Simulation summary

With DFT (LDA), we obtain for the (11-20) surface of BaSrCu2Si2 (P-3m1) (4.1 Å film) (remark: doubtful: it includes the strain energy of another functional's geometry) an E_surf of 1.13 J m-2.

Calculations on the (001) Al2GeMn surface (Cmcm) (11.8 Å thin film) with DFT-PBEsol yield a vacuum work function of 3.70 eV.

With MACE-MPA-0 (machine-learned potential), we obtain for CrHfN3Nb (C2/m) (remark: not the ground state) a ΔH_f of -1.06 eV atom⁻¹.

With DFT-HSE06, we obtain for a neutral v_Bi center (6-fold site) in Bi5S8 (F-43m) (Bi-rich environment, 26 atoms per supercell) (remark: doubtful: it includes the strain energy of another functional's geometry) a formation enthalpy of 4.04 eV.